Relaxed structures from a DFT study of Ru at the coincidence interface of Mo(110) with N-terminated TiN(111)

They can include metastable forms and reference structures, such as a clean host or a free molecule. Learned potentials proposed many of the starting structures, and made any amorphous part.

A slab (Mo82N52RuTi39), relaxed in r2SCAN with the first 40 atoms held:
174
Lattice="7.2762 2.5725 0 -1.819 12.8626 0 0 0 32.88" pbc="T T F"
Ti 1.447 0.794 12.41
Ti 2.827 3.326 12.444
Ti 5.783 3.336 12.438
Ti 1.125 11.125 12.406
Ti 4.052 11.103 12.439
Ti 2.544 13.684 12.387
Ti 5.472 13.695 12.376
Ti -0.108 3.313 12.483
Ti 4.223 5.902 12.506
Ti -0.28 8.522 12.495
Ti 5.615 8.504 12.55
Ti 1.272 5.947 12.568
Ti 2.655 8.497 12.605
N 1.364 2.379 13.618
N 4.292 2.438 13.577
N 1.12 12.862 13.637
N 5.439 15.36 13.578
N 2.763 4.922 13.72
N 5.657 4.893 13.733
N -0.326 10.363 13.742
N 4.077 12.933 13.737
N -0.099 4.889 13.768
N 4.308 7.502 13.803
N 2.532 10.395 13.789
N 5.403 10.395 13.829
N 1.118 7.726 13.937
Mo 1.327 3.854 15.044
Mo 4.039 3.883 15.068
Mo 5.771 6.43 15.09
Mo 2.882 6.502 15.072
Mo 1.113 11.383 15.127
Mo 5.624 13.909 15.115
Mo 2.06 1.147 15.241
Mo 6.667 3.719 15.226
Mo -0.511 8.806 15.199
Mo 3.935 11.397 15.161
Mo 2.918 13.994 15.183
Mo 0.17 6.25 15.302
Mo 4.79 8.903 15.285
Mo 2.164 9.014 15.379
N 1.362 2.516 6.519
N 4.303 2.508 6.507
N 5.698 5.094 6.538
N -0.303 10.194 6.533
N 1.09 12.778 6.503
N 4.032 12.771 6.515
N 5.425 15.36 6.5
N -0.176 5.085 6.577
N 2.76 5.092 6.558
N 1.23 7.635 6.587
N 4.165 7.645 6.587
N 2.635 10.193 6.555
N 5.572 10.198 6.574
Ti -0.105 1.63 7.283
Ti 2.834 1.625 7.273
Ti 1.299 4.21 7.33
Ti 4.235 4.208 7.304
Ti -0.384 11.911 7.28
Ti 2.557 11.912 7.297
Ti 5.498 11.915 7.321
Ti 3.952 14.485 7.273
Ti -0.235 6.782 7.385
Ti 2.702 6.784 7.378
Ti 5.639 6.787 7.36
Ti 1.163 9.346 7.35
Ti 4.104 9.35 7.372
N 1.431 0.797 8.808
N 2.82 3.378 8.849
N 5.766 3.375 8.823
N 1.159 11.055 8.845
N 2.554 13.647 8.806
N 5.497 13.635 8.82
N -0.118 3.372 8.877
N 1.287 5.933 8.917
N 4.218 5.938 8.901
N -0.246 8.485 8.899
N 2.691 8.492 8.92
N 5.625 8.498 8.921
N 4.093 11.053 8.874
Ti 1.372 2.464 9.946
Ti 5.439 15.339 9.949
Ti 4.321 2.474 9.95
Ti 5.705 5.049 9.969
Ti 2.761 5.056 10.002
Ti -0.304 10.202 9.984
Ti 2.642 10.196 10.017
Ti 5.59 10.205 10.05
Ti 1.106 12.768 9.954
Ti 4.034 12.773 9.965
Ti -0.167 5.067 10.06
Ti 1.248 7.635 10.095
Ti 4.177 7.643 10.089
N -0.066 1.634 11.197
N 2.874 1.641 11.174
N 4.272 4.204 11.227
N -0.345 11.934 11.176
N 2.589 11.936 11.207
N 5.526 11.936 11.243
N 3.993 14.505 11.169
N 1.328 4.203 11.272
N -0.211 6.778 11.333
N 2.729 6.773 11.338
N 5.67 6.769 11.3
N 1.194 9.359 11.295
N 4.12 9.353 11.33
Mo 2.981 2.51 17.34
Mo 5.73 2.491 17.342
Mo 0.258 2.512 17.377
Mo 2.101 5.076 17.388
Mo 4.807 5.094 17.38
Mo -0.623 12.754 17.376
Mo 2.093 12.764 17.409
Mo 4.813 12.762 17.416
Mo -0.646 5.049 17.471
Mo 1.179 7.624 17.495
Mo 3.91 7.62 17.482
Mo 0.251 10.209 17.453
Mo 2.997 10.23 17.518
Mo 5.72 10.216 17.493
Mo 2.083 1.209 19.62
Mo 1.196 3.769 19.641
Mo 3.923 3.772 19.626
Mo 6.642 3.778 19.611
Mo 2.976 14.069 19.636
Mo 0.276 6.338 19.681
Mo 3.007 6.339 19.668
Mo 5.737 6.338 19.654
Mo -0.66 8.919 19.672
Mo 2.075 8.926 19.695
Mo 4.813 8.916 19.7
Mo -1.578 11.504 19.652
Mo 1.147 11.503 19.667
Mo 3.885 11.506 19.673
Mo 0.273 2.483 21.869
Mo 2.995 2.495 21.868
Mo 5.713 2.49 21.886
Mo -0.632 5.056 21.884
Mo 2.098 5.056 21.876
Mo 4.826 5.053 21.877
Mo 1.176 7.635 21.895
Mo 3.909 7.632 21.891
Mo 0.266 10.229 21.901
Mo 2.985 10.216 21.899
Mo 5.725 10.216 21.893
Mo -0.654 12.793 21.883
Mo 2.073 12.796 21.882
Mo 4.802 12.785 21.875
Mo 2.125 1.205 24.114
Mo 1.175 3.769 24.119
Mo 3.897 3.77 24.129
Mo 6.631 3.769 24.118
Mo 0.276 6.343 24.133
Mo 3 6.345 24.13
Mo 5.724 6.35 24.13
Mo -0.642 8.93 24.122
Mo 2.08 8.929 24.148
Mo 4.822 8.925 24.119
Mo -1.56 11.483 24.102
Mo 1.154 11.506 24.138
Mo 3.871 11.517 24.137
Mo 2.99 14.069 24.117
Ru -0.697 12.786 26.137
Mo 0.293 2.535 26.236
Mo 2.966 2.49 26.212
Mo 5.761 2.556 26.186
Mo 2.125 5.038 26.249
Mo 1.138 7.639 26.248
Mo 0.202 10.228 26.228
Mo 3.016 10.151 26.213
Mo 5.714 10.211 26.239
Mo 4.861 12.774 26.187
Mo -0.639 5.061 26.255
Mo 4.837 5.069 26.251
Mo 3.889 7.654 26.251

A slab (Mo83N52RuTi39), relaxed in r2SCAN with the first 40 atoms held:
175
Lattice="7.2762 2.5725 0 -1.819 12.8626 0 0 0 32.88" pbc="T T F"
Ti 1.447 0.794 12.41
Ti 2.827 3.326 12.444
Ti 5.783 3.336 12.438
Ti 1.125 11.125 12.406
Ti 4.052 11.103 12.439
Ti 2.544 13.684 12.387
Ti 5.472 13.695 12.376
Ti -0.108 3.313 12.483
Ti 4.223 5.902 12.506
Ti -0.28 8.522 12.495
Ti 5.615 8.504 12.55
Ti 1.272 5.947 12.568
Ti 2.655 8.497 12.605
N 1.364 2.379 13.618
N 4.292 2.438 13.577
N 1.12 12.862 13.637
N 5.439 15.36 13.578
N 2.763 4.922 13.72
N 5.657 4.893 13.733
N -0.326 10.363 13.742
N 4.077 12.933 13.737
N -0.099 4.889 13.768
N 4.308 7.502 13.803
N 2.532 10.395 13.789
N 5.403 10.395 13.829
N 1.118 7.726 13.937
Mo 1.327 3.854 15.044
Mo 4.039 3.883 15.068
Mo 5.771 6.43 15.09
Mo 2.882 6.502 15.072
Mo 1.113 11.383 15.127
Mo 5.624 13.909 15.115
Mo 2.06 1.147 15.241
Mo 6.667 3.719 15.226
Mo -0.511 8.806 15.199
Mo 3.935 11.397 15.161
Mo 2.918 13.994 15.183
Mo 0.17 6.25 15.302
Mo 4.79 8.903 15.285
Mo 2.164 9.014 15.379
Ru 4.223 5.972 5.584
N 2.76 5.093 6.44
N 5.709 5.101 6.42
N 1.364 2.537 6.531
N 4.303 2.542 6.529
N 4.174 7.659 6.476
N -0.299 10.199 6.532
N 1.092 12.788 6.501
N 4.036 12.778 6.512
N 5.42 15.384 6.505
N -0.181 5.075 6.602
N 1.26 7.623 6.605
N 2.645 10.188 6.558
N 5.575 10.19 6.576
Ti -0.111 1.646 7.306
Ti 2.825 1.617 7.301
Ti -0.385 11.92 7.292
Ti 2.56 11.918 7.308
Ti 5.498 11.919 7.334
Ti 3.966 14.48 7.297
Ti 4.253 4.143 7.441
Ti 1.337 4.221 7.367
Ti -0.243 6.799 7.413
Ti 4.102 9.346 7.393
Ti 1.159 9.369 7.37
Ti 2.652 6.83 7.517
Ti 5.709 6.824 7.512
N 1.423 0.807 8.783
N -0.114 3.383 8.848
N 2.824 3.39 8.831
N 5.757 3.39 8.802
N 1.157 11.053 8.828
N 2.551 13.648 8.793
N 5.489 13.641 8.802
N 1.3 5.939 8.903
N 4.223 5.941 8.898
N -0.245 8.484 8.883
N 2.699 8.481 8.897
N 5.631 8.488 8.897
N 4.092 11.043 8.85
Ti 1.375 2.479 9.972
Ti 4.321 2.479 9.972
Ti 5.705 5.064 10.019
Ti -0.311 10.204 9.991
Ti 2.638 10.196 10.032
Ti 1.104 12.771 9.956
Ti 4.03 12.774 9.967
Ti 5.438 15.351 9.96
Ti -0.154 5.082 10.089
Ti 2.773 5.071 10.055
Ti 1.243 7.641 10.114
Ti 4.181 7.642 10.127
Ti 5.589 10.205 10.067
N -0.062 1.634 11.198
N 2.873 1.638 11.174
N 4.274 4.202 11.237
N -0.347 11.936 11.172
N 2.587 11.935 11.203
N 5.524 11.935 11.239
N 3.994 14.502 11.169
N 1.33 4.205 11.281
N -0.212 6.785 11.341
N 2.728 6.779 11.347
N 5.677 6.775 11.309
N 1.19 9.362 11.297
N 4.118 9.357 11.334
Mo 2.981 2.505 17.338
Mo 5.728 2.488 17.341
Mo 0.258 2.511 17.375
Mo 2.099 5.073 17.388
Mo 4.807 5.09 17.383
Mo -0.624 12.755 17.373
Mo 2.094 12.762 17.407
Mo 4.815 12.762 17.417
Mo -0.646 5.048 17.468
Mo 1.176 7.622 17.494
Mo 3.908 7.618 17.484
Mo 0.254 10.207 17.453
Mo 3 10.228 17.519
Mo 5.719 10.215 17.492
Mo 2.083 1.206 19.626
Mo 1.2 3.771 19.637
Mo 3.922 3.774 19.625
Mo 6.641 3.776 19.618
Mo 2.977 14.069 19.646
Mo 0.274 6.336 19.681
Mo 3.008 6.34 19.663
Mo 5.739 6.335 19.655
Mo -0.66 8.915 19.677
Mo 2.078 8.92 19.694
Mo 4.816 8.91 19.697
Mo -1.58 11.501 19.652
Mo 1.145 11.498 19.662
Mo 3.882 11.501 19.678
Mo 0.26 2.483 21.861
Mo 2.982 2.487 21.876
Mo 5.708 2.481 21.882
Mo 2.092 5.045 21.887
Mo -0.638 5.054 21.89
Mo 4.813 5.054 21.865
Mo 1.18 7.628 21.895
Mo 3.909 7.627 21.897
Mo 0.266 10.217 21.883
Mo 2.994 10.207 21.888
Mo 5.723 10.215 21.902
Mo -0.653 12.787 21.865
Mo 2.085 12.803 21.881
Mo 4.815 12.79 21.886
Mo 2.104 1.187 24.101
Mo 1.191 3.776 24.11
Mo 3.937 3.762 24.126
Mo 6.64 3.79 24.05
Mo 0.268 6.345 24.138
Mo 3.002 6.345 24.139
Mo 5.744 6.345 24.149
Mo -0.662 8.915 24.116
Mo 4.807 8.915 24.143
Mo -1.578 11.524 24.121
Mo 1.158 11.485 24.061
Mo 3.865 11.51 24.133
Mo 2.992 14.068 24.146
Mo 2.065 8.919 24.155
Mo 0.354 2.433 26.229
Mo 3.063 2.571 26.186
Mo 2.112 5.062 26.234
Mo 4.875 5.051 26.211
Mo 2.927 10.215 26.214
Mo 5.693 10.199 26.235
Mo 0.165 10.253 26.236
Mo 4.74 12.682 26.2
Mo -0.634 5.048 26.259
Mo 1.169 7.641 26.258
Mo 3.907 7.63 26.258
Mo 0.59 12.753 26.401
Mo 5.357 15.376 26.407

A slab (Mo82N52RuTi39), relaxed in r2SCAN with the first 40 atoms held:
174
Lattice="7.2762 2.5725 0 -1.819 12.8626 0 0 0 32.88" pbc="T T F"
Ti 1.447 0.794 12.41
Ti 2.827 3.326 12.444
Ti 5.783 3.336 12.438
Ti 1.125 11.125 12.406
Ti 4.052 11.103 12.439
Ti 2.544 13.684 12.387
Ti 5.472 13.695 12.376
Ti -0.108 3.313 12.483
Ti 4.223 5.902 12.506
Ti -0.28 8.522 12.495
Ti 5.615 8.504 12.55
Ti 1.272 5.947 12.568
Ti 2.655 8.497 12.605
N 1.364 2.379 13.618
N 4.292 2.438 13.577
N 1.12 12.862 13.637
N 5.439 15.36 13.578
N 2.763 4.922 13.72
N 5.657 4.893 13.733
N -0.326 10.363 13.742
N 4.077 12.933 13.737
N -0.099 4.889 13.768
N 4.308 7.502 13.803
N 2.532 10.395 13.789
N 5.403 10.395 13.829
N 1.118 7.726 13.937
Mo 1.327 3.854 15.044
Mo 4.039 3.883 15.068
Mo 5.771 6.43 15.09
Mo 2.882 6.502 15.072
Mo 1.113 11.383 15.127
Mo 5.624 13.909 15.115
Mo 2.06 1.147 15.241
Mo 6.667 3.719 15.226
Mo -0.511 8.806 15.199
Mo 3.935 11.397 15.161
Mo 2.918 13.994 15.183
Mo 0.17 6.25 15.302
Mo 4.79 8.903 15.285
Mo 2.164 9.014 15.379
N 1.363 2.516 6.519
N 4.303 2.508 6.507
N 5.699 5.094 6.538
N -0.302 10.194 6.533
N 1.09 12.778 6.503
N 4.033 12.771 6.515
N 5.425 15.36 6.5
N -0.176 5.085 6.577
N 2.76 5.092 6.558
N 1.231 7.635 6.587
N 4.165 7.645 6.587
N 2.636 10.193 6.555
N 5.572 10.198 6.574
Ti -0.104 1.63 7.283
Ti 2.834 1.625 7.273
Ti 1.299 4.21 7.331
Ti 4.235 4.208 7.304
Ti -0.384 11.911 7.28
Ti 2.557 11.912 7.297
Ti 5.499 11.915 7.321
Ti 3.953 14.485 7.273
Ti -0.235 6.782 7.384
Ti 2.702 6.784 7.379
Ti 5.639 6.787 7.36
Ti 1.163 9.346 7.35
Ti 4.104 9.35 7.372
N 1.432 0.797 8.807
N 2.82 3.378 8.849
N 5.766 3.375 8.823
N 1.159 11.055 8.845
N 2.554 13.647 8.806
N 5.497 13.635 8.82
N -0.118 3.372 8.877
N 1.287 5.933 8.917
N 4.218 5.938 8.901
N -0.246 8.485 8.899
N 2.691 8.492 8.92
N 5.625 8.498 8.921
N 4.093 11.053 8.873
Ti 1.372 2.464 9.945
Ti 5.439 15.339 9.949
Ti 4.321 2.475 9.951
Ti 5.705 5.049 9.968
Ti 2.76 5.056 10.002
Ti -0.304 10.202 9.984
Ti 2.642 10.196 10.017
Ti 5.59 10.205 10.049
Ti 1.105 12.769 9.954
Ti 4.033 12.773 9.965
Ti -0.167 5.067 10.06
Ti 1.248 7.635 10.095
Ti 4.176 7.643 10.088
N -0.066 1.634 11.196
N 2.874 1.641 11.173
N 4.273 4.204 11.227
N -0.345 11.935 11.176
N 2.589 11.936 11.207
N 5.526 11.935 11.243
N 3.993 14.505 11.169
N 1.329 4.203 11.272
N -0.212 6.778 11.333
N 2.729 6.773 11.337
N 5.67 6.77 11.3
N 1.194 9.359 11.295
N 4.12 9.353 11.329
Mo 2.982 2.507 17.338
Mo 5.728 2.489 17.339
Mo 0.259 2.511 17.374
Mo 2.099 5.074 17.388
Mo 4.808 5.091 17.382
Mo -0.624 12.756 17.374
Mo 2.094 12.762 17.407
Mo 4.815 12.762 17.418
Mo -0.645 5.048 17.469
Mo 1.176 7.625 17.493
Mo 3.909 7.619 17.483
Mo 0.252 10.208 17.455
Mo 2.999 10.23 17.519
Mo 5.721 10.214 17.493
Mo 2.081 1.203 19.62
Mo 1.201 3.771 19.635
Mo 3.925 3.775 19.625
Mo 6.643 3.776 19.616
Mo 2.976 14.071 19.645
Mo 0.278 6.334 19.688
Mo 3.007 6.342 19.661
Mo 5.743 6.338 19.651
Mo -0.66 8.916 19.679
Mo 2.079 8.92 19.694
Mo 4.816 8.912 19.697
Mo -1.585 11.504 19.658
Mo 1.144 11.499 19.663
Mo 3.882 11.501 19.678
Mo 4.819 5.066 21.837
Mo 0.258 2.478 21.864
Mo 2.974 2.484 21.858
Mo 5.691 2.494 21.895
Mo 2.105 5.037 21.895
Mo -0.633 5.054 21.889
Mo 1.183 7.629 21.897
Mo 3.912 7.623 21.895
Mo 0.265 10.217 21.88
Mo 2.994 10.209 21.892
Mo 5.723 10.214 21.901
Mo -0.656 12.789 21.868
Mo 2.087 12.807 21.881
Mo 4.81 12.793 21.89
Mo 6.629 3.788 24.05
Mo 2.115 1.201 24.088
Mo 1.185 3.773 24.102
Ru 3.939 3.769 24.095
Mo 0.269 6.337 24.133
Mo 5.73 6.324 24.14
Mo 3.007 6.351 24.139
Mo -0.657 8.916 24.118
Mo 4.812 8.912 24.144
Mo -1.582 11.525 24.113
Mo 1.16 11.487 24.065
Mo 3.868 11.505 24.14
Mo 2.983 14.067 24.145
Mo 2.069 8.922 24.153
Mo 0.394 2.433 26.222
Mo 3.152 2.543 26.152
Mo -0.628 5.042 26.25
Mo 2.133 5.04 26.189
Mo 4.916 5.052 26.207
Mo 1.166 7.63 26.249
Mo 0.186 10.249 26.224
Mo 2.946 10.2 26.219
Mo 5.692 10.195 26.236
Mo 4.747 12.714 26.188
Mo 3.919 7.606 26.254
Mo 0.695 12.787 26.38
Mo 5.427 15.396 26.389

A slab (Mo83N52RuTi39), relaxed in r2SCAN with the first 40 atoms held:
175
Lattice="7.2762 2.5725 0 -1.819 12.8626 0 0 0 32.88" pbc="T T F"
Ti 1.447 0.794 12.41
Ti 2.827 3.326 12.444
Ti 5.783 3.336 12.438
Ti 1.125 11.125 12.406
Ti 4.052 11.103 12.439
Ti 2.544 13.684 12.387
Ti 5.472 13.695 12.376
Ti -0.108 3.313 12.483
Ti 4.223 5.902 12.506
Ti -0.28 8.522 12.495
Ti 5.615 8.504 12.55
Ti 1.272 5.947 12.568
Ti 2.655 8.497 12.605
N 1.364 2.379 13.618
N 4.292 2.438 13.577
N 1.12 12.862 13.637
N 5.439 15.36 13.578
N 2.763 4.922 13.72
N 5.657 4.893 13.733
N -0.326 10.363 13.742
N 4.077 12.933 13.737
N -0.099 4.889 13.768
N 4.308 7.502 13.803
N 2.532 10.395 13.789
N 5.403 10.395 13.829
N 1.118 7.726 13.937
Mo 1.327 3.854 15.044
Mo 4.039 3.883 15.068
Mo 5.771 6.43 15.09
Mo 2.882 6.502 15.072
Mo 1.113 11.383 15.127
Mo 5.624 13.909 15.115
Mo 2.06 1.147 15.241
Mo 6.667 3.719 15.226
Mo -0.511 8.806 15.199
Mo 3.935 11.397 15.161
Mo 2.918 13.994 15.183
Mo 0.17 6.25 15.302
Mo 4.79 8.903 15.285
Mo 2.164 9.014 15.379
Ru -0.114 3.411 5.57
N 1.372 2.53 6.402
N 5.7 5.097 6.423
N 4.304 2.532 6.519
N -0.167 5.096 6.465
N -0.299 10.203 6.529
N 1.085 12.804 6.507
N 4.033 12.782 6.513
N 5.426 15.395 6.522
N 2.757 5.085 6.584
N 1.234 7.628 6.587
N 4.193 7.635 6.604
N 2.638 10.199 6.553
N 5.581 10.194 6.576
Ti 2.827 1.643 7.294
Ti 4.273 4.222 7.344
Ti -0.371 11.908 7.303
Ti 2.556 11.921 7.307
Ti 5.502 11.921 7.331
Ti 3.943 14.478 7.301
Ti -0.086 1.567 7.421
Ti -0.236 6.779 7.403
Ti 2.693 6.803 7.409
Ti 1.162 9.351 7.361
Ti 4.1 9.374 7.39
Ti 1.37 4.252 7.49
Ti 5.588 6.834 7.5
N 1.421 0.813 8.787
N 2.824 3.388 8.821
N 5.769 3.387 8.806
N 1.151 11.062 8.826
N 5.493 13.637 8.808
N 2.545 13.659 8.781
N -0.112 3.375 8.875
N 1.293 5.923 8.891
N 4.232 5.944 8.889
N -0.247 8.475 8.872
N 2.692 8.49 8.904
N 5.633 8.485 8.897
N 4.09 11.052 8.855
Ti 1.373 2.482 9.994
Ti 4.323 2.493 9.971
Ti 2.776 5.077 10.043
Ti 5.718 5.067 10.024
Ti -0.31 10.2 9.988
Ti 2.634 10.199 10.025
Ti 1.105 12.778 9.963
Ti 4.031 12.774 9.967
Ti 5.441 15.345 9.968
Ti -0.16 5.069 10.099
Ti 1.245 7.636 10.107
Ti 4.173 7.652 10.108
Ti 5.586 10.203 10.064
N -0.063 1.632 11.207
N 2.878 1.641 11.176
N 4.274 4.205 11.236
N -0.345 11.932 11.176
N 2.586 11.937 11.203
N 5.524 11.934 11.238
N 3.992 14.503 11.169
N 1.334 4.209 11.282
N -0.213 6.783 11.336
N 2.729 6.78 11.343
N 5.67 6.776 11.31
N 1.191 9.359 11.291
N 4.114 9.357 11.332
Mo 2.981 2.505 17.337
Mo 5.728 2.488 17.34
Mo 0.258 2.51 17.375
Mo 2.098 5.073 17.388
Mo 4.807 5.09 17.383
Mo -0.624 12.755 17.373
Mo 2.094 12.762 17.407
Mo 4.815 12.761 17.417
Mo -0.646 5.047 17.468
Mo 1.176 7.622 17.494
Mo 3.908 7.618 17.484
Mo 0.255 10.206 17.453
Mo 3 10.228 17.519
Mo 5.719 10.215 17.492
Mo 2.083 1.205 19.626
Mo 1.2 3.77 19.637
Mo 3.922 3.774 19.625
Mo 6.641 3.776 19.618
Mo 2.977 14.069 19.646
Mo 0.274 6.336 19.681
Mo 3.008 6.34 19.663
Mo 5.739 6.335 19.655
Mo -0.66 8.915 19.677
Mo 2.078 8.919 19.694
Mo 4.816 8.91 19.696
Mo -1.58 11.5 19.652
Mo 1.145 11.498 19.662
Mo 3.882 11.501 19.678
Mo 0.259 2.483 21.861
Mo 2.982 2.487 21.876
Mo 5.708 2.481 21.882
Mo 2.092 5.045 21.887
Mo -0.638 5.054 21.89
Mo 4.813 5.054 21.865
Mo 1.18 7.628 21.895
Mo 3.909 7.627 21.897
Mo 0.266 10.217 21.883
Mo 2.994 10.207 21.888
Mo 5.723 10.215 21.902
Mo -0.653 12.786 21.864
Mo 2.085 12.803 21.881
Mo 4.815 12.79 21.886
Mo 2.104 1.186 24.101
Mo 1.191 3.776 24.109
Mo 3.937 3.761 24.126
Mo 6.639 3.789 24.05
Mo 0.268 6.344 24.138
Mo 3.002 6.345 24.139
Mo 5.744 6.345 24.148
Mo -0.662 8.915 24.115
Mo 4.807 8.914 24.143
Mo -1.578 11.524 24.121
Mo 1.158 11.484 24.061
Mo 3.865 11.509 24.133
Mo 2.992 14.067 24.146
Mo 2.065 8.919 24.155
Mo 0.354 2.432 26.229
Mo 3.063 2.571 26.186
Mo 2.112 5.062 26.234
Mo 4.875 5.05 26.211
Mo 2.927 10.215 26.213
Mo 5.693 10.199 26.235
Mo 0.165 10.252 26.235
Mo 4.74 12.681 26.2
Mo -0.634 5.048 26.259
Mo 1.169 7.64 26.257
Mo 3.907 7.63 26.257
Mo 0.591 12.753 26.401
Mo 5.357 15.375 26.407

A slab (Mo83N52RuTi39), relaxed in r2SCAN with the first 40 atoms held:
175
Lattice="7.2762 2.5725 0 -1.819 12.8626 0 0 0 32.88" pbc="T T F"
Ti 1.447 0.794 12.41
Ti 2.827 3.326 12.444
Ti 5.783 3.336 12.438
Ti 1.125 11.125 12.406
Ti 4.052 11.103 12.439
Ti 2.544 13.684 12.387
Ti 5.472 13.695 12.376
Ti -0.108 3.313 12.483
Ti 4.223 5.902 12.506
Ti -0.28 8.522 12.495
Ti 5.615 8.504 12.55
Ti 1.272 5.947 12.568
Ti 2.655 8.497 12.605
N 1.364 2.379 13.618
N 4.292 2.438 13.577
N 1.12 12.862 13.637
N 5.439 15.36 13.578
N 2.763 4.922 13.72
N 5.657 4.893 13.733
N -0.326 10.363 13.742
N 4.077 12.933 13.737
N -0.099 4.889 13.768
N 4.308 7.502 13.803
N 2.532 10.395 13.789
N 5.403 10.395 13.829
N 1.118 7.726 13.937
Mo 1.327 3.854 15.044
Mo 4.039 3.883 15.068
Mo 5.771 6.43 15.09
Mo 2.882 6.502 15.072
Mo 1.113 11.383 15.127
Mo 5.624 13.909 15.115
Mo 2.06 1.147 15.241
Mo 6.667 3.719 15.226
Mo -0.511 8.806 15.199
Mo 3.935 11.397 15.161
Mo 2.918 13.994 15.183
Mo 0.17 6.25 15.302
Mo 4.79 8.903 15.285
Mo 2.164 9.014 15.379
Ru 2.83 3.41 5.555
N 1.367 2.521 6.407
N 4.312 2.524 6.391
N 2.771 5.101 6.445
N -0.302 10.204 6.53
N 1.091 12.813 6.524
N 4.028 12.796 6.518
N 5.427 15.385 6.512
N -0.148 5.073 6.594
N 5.697 5.087 6.566
N 1.24 7.629 6.587
N 4.168 7.637 6.586
N 2.639 10.201 6.551
N 5.575 10.203 6.572
Ti -0.067 1.644 7.325
Ti -0.394 11.904 7.306
Ti 2.571 11.908 7.318
Ti 5.498 11.923 7.331
Ti 3.946 14.503 7.29
Ti 2.854 1.562 7.413
Ti -0.238 6.806 7.403
Ti 2.701 6.779 7.394
Ti 5.63 6.804 7.391
Ti 1.167 9.351 7.359
Ti 4.103 9.353 7.382
Ti 4.308 4.249 7.468
Ti 1.248 4.259 7.475
N 1.434 0.809 8.792
N 2.826 3.381 8.849
N 5.769 3.385 8.795
N 1.155 11.058 8.833
N 5.487 13.649 8.796
N 2.542 13.665 8.784
N -0.103 3.376 8.865
N 1.295 5.919 8.891
N 4.225 5.926 8.876
N -0.248 8.484 8.878
N 2.69 8.48 8.892
N 5.625 8.495 8.904
N 4.084 11.06 8.854
Ti 1.385 2.485 10.001
Ti 4.322 2.495 9.99
Ti 5.72 5.072 10.013
Ti -0.308 10.2 9.988
Ti 2.637 10.194 10.021
Ti 1.106 12.771 9.97
Ti 4.031 12.78 9.973
Ti 5.442 15.356 9.967
Ti -0.17 5.077 10.08
Ti 2.768 5.062 10.05
Ti 1.243 7.633 10.104
Ti 4.174 7.645 10.101
Ti 5.583 10.205 10.058
N -0.063 1.634 11.206
N 2.878 1.638 11.184
N 4.278 4.208 11.238
N -0.346 11.933 11.176
N 2.589 11.933 11.206
N 5.523 11.937 11.238
N 3.997 14.505 11.171
N 1.327 4.208 11.283
N -0.216 6.783 11.335
N 2.728 6.778 11.339
N 5.67 6.777 11.307
N 1.191 9.358 11.29
N 4.116 9.354 11.326
Mo 2.981 2.505 17.338
Mo 5.728 2.488 17.34
Mo 0.258 2.51 17.375
Mo 2.098 5.073 17.388
Mo 4.806 5.091 17.383
Mo -0.624 12.755 17.373
Mo 2.094 12.762 17.407
Mo 4.815 12.761 17.417
Mo -0.646 5.047 17.468
Mo 1.176 7.622 17.494
Mo 3.908 7.618 17.485
Mo 0.255 10.207 17.453
Mo 3 10.228 17.519
Mo 5.719 10.215 17.492
Mo 2.083 1.206 19.626
Mo 1.2 3.77 19.637
Mo 3.922 3.774 19.625
Mo 6.641 3.776 19.618
Mo 2.977 14.069 19.646
Mo 0.274 6.336 19.681
Mo 3.008 6.34 19.663
Mo 5.739 6.335 19.655
Mo -0.66 8.915 19.677
Mo 2.078 8.919 19.694
Mo 4.816 8.91 19.697
Mo -1.58 11.501 19.652
Mo 1.145 11.498 19.662
Mo 3.882 11.501 19.678
Mo 0.259 2.483 21.861
Mo 2.982 2.487 21.876
Mo 5.708 2.481 21.882
Mo 2.092 5.045 21.887
Mo -0.638 5.054 21.89
Mo 4.813 5.054 21.865
Mo 1.18 7.628 21.895
Mo 3.909 7.627 21.897
Mo 0.266 10.217 21.883
Mo 2.994 10.207 21.888
Mo 5.723 10.215 21.902
Mo -0.653 12.786 21.864
Mo 2.085 12.803 21.881
Mo 4.815 12.79 21.886
Mo 2.104 1.187 24.101
Mo 1.191 3.776 24.11
Mo 3.937 3.762 24.126
Mo 6.64 3.789 24.051
Mo 0.268 6.344 24.138
Mo 3.002 6.345 24.139
Mo 5.744 6.345 24.149
Mo -0.662 8.915 24.115
Mo 4.807 8.914 24.143
Mo -1.578 11.524 24.122
Mo 1.158 11.484 24.061
Mo 3.865 11.51 24.133
Mo 2.992 14.068 24.146
Mo 2.065 8.919 24.155
Mo 0.354 2.432 26.229
Mo 3.063 2.571 26.186
Mo 2.112 5.062 26.234
Mo 4.875 5.051 26.211
Mo 2.927 10.215 26.214
Mo 5.693 10.199 26.235
Mo 0.165 10.252 26.236
Mo 4.74 12.681 26.2
Mo -0.634 5.048 26.259
Mo 1.169 7.64 26.258
Mo 3.907 7.63 26.257
Mo 0.59 12.753 26.4
Mo 5.357 15.375 26.407
